Computed values

NiNb₂ [No. 140] was studied in DFT (r2SCAN), where its bulk modulus equals 203 GPa.